Task: estimate the r2SCAN result for an In atom (bonded to 5 O; to 6 O without the defect; 2.47 Å from the defect) at an O vacancy with one H 2.8 Å away (charge -1; as H on metal; the missing O was bonded to 2 In and 1 Zn; the metals nearest to the vacant site are In at 1.8 Å, Zn at 1.9 Å, In at 2.5 Å, Zn at 2.7 Å and In at 3.6 Å) in non-crystalline In-Zn oxide of metal composition In:Zn = 5:1 (remark: such values missed their lab check, which had only other elements; a learned potential made the glass; it may ionize in a larger cell; metals trap two of the electrons, and in HSE06 such forms are almost never as stable as charge +1).
Answer: C_Q (e²qQ/h) of ¹¹⁵In -281 MHz and EFG asymmetry parameter η 0.52